{"compound": "TaB2", "space_group": "P6/mmm", "system": "C migration by the interstitial mechanism, in the slowest direction, along [001]", "method": "r²SCAN+rVV10 + harmonic transition-state theory on rescaled r²SCAN geometries and vibrations", "remark": "not checked against measurements; the real crystal is probably full of vacancies, unlike this ideal one; most of the impurity would be trapped at vacancies, so a measured diffusivity would be lower", "log10 of the diffusion coefficient in m²/s at 100 °C": -17.2, "log10 of the diffusion coefficient in m²/s at 400 °C": -12.2, "log10 of the diffusion coefficient in m²/s at 800 °C": -10.0, "apparent activation energy of the diffusion coefficient at 400 °C [eV]": 0.81, "log10 of the diffusion pre-exponential factor D0 (m²/s) at 400 °C": -6.1}
{"compound": "Ti3SiC2", "space_group": "P6_3/mmc", "system": "interstitial H diffusion, over-barrier hopping only, along the fastest axis, (001) in-plane", "method": "PBEsol + harmonic transition-state theory on rescaled r²SCAN geometries and vibrations", "remark": "not checked against measurements", "log10 of the diffusion coefficient in m²/s at 100 °C": -11.3, "log10 of the diffusion coefficient in m²/s at 400 °C": -9.2, "log10 of the diffusion coefficient in m²/s at 800 °C": -8.2, "apparent activation energy of the diffusion coefficient at 400 °C [eV]": 0.35, "log10 of the diffusion pre-exponential factor D0 (m²/s) at 400 °C": -6.5}
{"compound": "single C atom inserted into amorphous W2N", "system": "mean across supercells, quantum tunneling not included", "method": "r²SCAN + harmonic transition-state theory", "remark": "not checked against measurements; the glass itself settled at a site, which makes this unsure; a most stable site has a host atom moved to another place, and a lower one may have been missed; for H in metallic glasses such barriers are mostly above the measured ones; a learned potential made the glass; may be off by several orders of magnitude", "log10 of the diffusion coefficient in m²/s at 25 °C": -57.3, "log10 of the diffusion coefficient in m²/s at 100 °C": -47.1, "log10 of the diffusion coefficient in m²/s at 400 °C": -29.0}
{"compound": "niobium nitride (Nb2N)", "space_group": "P-31m", "system": "interstitial C diffusion, in its stable configuration C displaces N and occupies its site, in the direction of fastest diffusion, which lies in the (001) plane", "method": "PBEsol + harmonic transition-state theory on rescaled r²SCAN geometries and vibrations", "remark": "not checked against measurements; the lowest interstitial has a host atom off its site, which may take a high barrier to reach; in the undisturbed crystal it would dissolve less, bind to vacancies more strongly and perhaps move faster; reaching this path from the most stable site may cost more", "log10 of the diffusion coefficient in m²/s at 100 °C": -49.6, "log10 of the diffusion coefficient in m²/s at 400 °C": -30.5, "log10 of the diffusion coefficient in m²/s at 800 °C": -21.7, "apparent activation energy of the diffusion coefficient at 400 °C [eV]": 3.16, "log10 of the diffusion pre-exponential factor D0 (m²/s) at 400 °C": -6.8}